Calculated properties

V3F10 (Pmma) / r²SCAN+U / degree of spin polarization of the current 100 %